Simulation summary

Ba2PtZn2 (space group C2/m, monoclinic), Ni on the Pt site, 1 in every 6 substituted | DFT (LDA) (remark: doubtful: it includes the strain energy of another functional's geometry) | substitution energy: 1.96 eV